DFT results

formula; space group; case; measured; functional; result
SiTe₂; R3; -; SiTe2 (CdI2 type, P-3m1): density = 4.39 g/cm³ (pycnometry); r2SCAN+rVV10; "ρ_calc 4.28 g/cm³; energy relative to the most stable decomposition products 45 meV atom⁻¹; cohesive energy 3.31 eV/atom"
HfTa₂O₇; Pnma; -; -; r2SCAN meta-GGA; "ρ_calc 8.83 g/cm³; energy relative to the most stable decomposition products 16 meV atom⁻¹; cohesive energy 7.50 eV/atom"
NaSrPd₄Si₄; P4/mmm; -; -; revTPSS; "ρ_calc 6.17 g/cm³; electronic DOS g(E_F) 0.44 per eV per atom"
Mo₇S₁₃; Pmma; -; -; r2SCAN+D4; "ρ_calc 4.86 g/cm³; energy relative to the most stable decomposition products 74 meV atom⁻¹; electronic DOS g(E_F) 0.10 per eV per atom"
Mo₂CuZn₂Ge; C2/m; -; -; r2SCAN meta-GGA; "ρ_calc 9.35 g/cm³; cohesive energy 3.65 eV/atom; electronic DOS g(E_F) 0.327 per eV per atom"
OsBe4Ge; F-43m; -; -; r2SCAN meta-GGA; "ρ_calc 8.64 g/cm³; energy relative to the most stable decomposition products 87 meV atom⁻¹; cohesive energy 4.70 eV/atom; electronic DOS g(E_F) 0.14 per eV per atom"
Sr24MoSi7O8; Pm; -; -; r2SCANh; "ρ_calc 4.00 g/cm³; energy relative to the most stable decomposition products 81 meV atom⁻¹"
Ge₁₅Si₈; Pm3̄n; -; -; r2SCAN+rVV10; "ρ_calc 3.86 g/cm³; energy relative to the most stable decomposition products 87 meV atom⁻¹; cohesive energy 4.24 eV/atom"
Mo3ReSi8; Pmn21; -; -; r2SCAN meta-GGA; "ρ_calc 6.93 g/cm³; energy relative to the most stable decomposition products 23 meV atom⁻¹; cohesive energy 5.57 eV/atom; electronic DOS g(E_F) 0.14 per eV per atom"
LaNi₃In₂; P6/mmm; -; -; r2SCAN meta-GGA; "ρ_calc 8.37 g/cm³; cohesive energy 4.08 eV/atom; electronic DOS g(E_F) 0.572 per eV per atom"
Hf2Te; P4/nmm; -; -; r2SCAN meta-GGA; "ρ_calc 10.56 g/cm³; energy relative to the most stable decomposition products 14 meV atom⁻¹; cohesive energy 5.57 eV/atom; electronic DOS g(E_F) 0.56 per eV per atom"
Ti3InGaB4; Pmn21; -; -; DFT (PBEsol); "ρ_calc 5.76 g/cm³; energy relative to the most stable decomposition products 57 meV atom⁻¹; electronic DOS g(E_F) 0.43 per eV per atom"
IrF₃; Im3̄; -; -; r2SCAN+rVV10; "ρ_calc 8.06 g/cm³; energy relative to the most stable decomposition products 55 meV atom⁻¹; cohesive energy 4.05 eV/atom"
Ni₃Pt₈Cu; C2/m; -; -; r2SCAN meta-GGA; "ρ_calc 17.88 g/cm³; energy relative to the most stable decomposition products 19 meV atom⁻¹; cohesive energy 5.40 eV/atom; electronic DOS g(E_F) 0.71 per eV per atom"
CsAcSiO₄; Pnma; -; -; r2SCAN meta-GGA; "ρ_calc 6.55 g/cm³; energy relative to the most stable decomposition products 7 meV atom⁻¹; cohesive energy 6.00 eV/atom"
BaScO2; P4/nmm; -; -; r2SCAN meta-GGA; "ρ_calc 5.07 g/cm³; energy relative to the most stable decomposition products 232 meV atom⁻¹; cohesive energy 5.86 eV/atom; electronic DOS g(E_F) 0.35 per eV per atom"
Re₂ZnAl; P4mm; -; -; r2SCAN meta-GGA; "ρ_calc 13.65 g/cm³; energy relative to the most stable decomposition products 104 meV atom⁻¹; cohesive energy 5.18 eV/atom; electronic DOS g(E_F) 0.38 per eV per atom"
Sc2Zr10Ga4C7Br; R-3m; -; -; DFT (PBEsol); "ρ_calc 6.28 g/cm³; energy relative to the most stable decomposition products 23 meV atom⁻¹; electronic DOS g(E_F) 0.32 per eV per atom"
TlHf₂N₃; P2₁/m; -; -; r2SCAN meta-GGA; "ρ_calc 10.56 g/cm³; cohesive energy 6.23 eV/atom"
SbTeF₇; P1; -; -; r2SCAN+rVV10; "ρ_calc 4.76 g/cm³; energy relative to the most stable decomposition products 14 meV atom⁻¹; cohesive energy 3.64 eV/atom"
CaNb3O6; P6322; -; -; r2SCAN meta-GGA; "ρ_calc 5.13 g/cm³; energy relative to the most stable decomposition products 48 meV atom⁻¹; cohesive energy 6.69 eV/atom; electronic DOS g(E_F) 0.30 per eV per atom"
MgSi₂O₅; Pnna; -; -; r2SCAN meta-GGA; "ρ_calc 2.32 g/cm³; cohesive energy 6.16 eV/atom"
Li7Ag32InO2F38; P-4; no spin; -; r2SCAN meta-GGA; "ρ_calc 7.00 g/cm³; cohesive energy 3.29 eV/atom"
Li₆OTe₂; Fm3̄m; -; -; r2SCAN meta-GGA; "ρ_calc 3.28 g/cm³; energy relative to the most stable decomposition products 81 meV atom⁻¹; cohesive energy 3.25 eV/atom"
ZrTiNi6; P63/mmc; -; -; r2SCAN meta-GGA; "ρ_calc 8.43 g/cm³; energy relative to the most stable decomposition products 29 meV atom⁻¹; cohesive energy 5.21 eV/atom; electronic DOS g(E_F) 0.20 per eV per atom"
Zn26SnTe27; P3m1; -; -; r2SCAN+rVV10; "ρ_calc 5.65 g/cm³; energy relative to the most stable decomposition products 27 meV atom⁻¹; cohesive energy 2.60 eV/atom"
Sc₂₉S₃₅; R3̄; -; -; r2SCAN+rVV10; "ρ_calc 3.27 g/cm³; energy relative to the most stable decomposition products 88 meV atom⁻¹; cohesive energy 5.75 eV/atom; electronic DOS g(E_F) 0.38 per eV per atom"
Ca₃Sc₂Hf₅N₁₀; C2/m; -; -; r2SCAN meta-GGA; "ρ_calc 8.38 g/cm³; cohesive energy 6.61 eV/atom; electronic DOS g(E_F) 0.132 per eV per atom"
In₂W₂O₇; Pbam; -; -; r2SCAN meta-GGA; "ρ_calc 7.04 g/cm³; cohesive energy 5.60 eV/atom"
ScCo₄B₄; P4₂/nmc; -; -; r2SCAN meta-GGA; "ρ_calc 6.54 g/cm³; energy relative to the most stable decomposition products 3 meV atom⁻¹; cohesive energy 5.74 eV/atom; electronic DOS g(E_F) 0.32 per eV per atom"
Ni₂GeSe; Pmma; -; -; r2SCAN+rVV10; "ρ_calc 7.82 g/cm³; energy relative to the most stable decomposition products 109 meV atom⁻¹; cohesive energy 4.37 eV/atom; electronic DOS g(E_F) 0.47 per eV per atom"
NaHf4Nb6Sn4C8; P2/m; -; -; r2SCAN meta-GGA; "ρ_calc 8.38 g/cm³; energy relative to the most stable decomposition products 31 meV atom⁻¹; cohesive energy 6.72 eV/atom; electronic DOS g(E_F) 0.23 per eV per atom"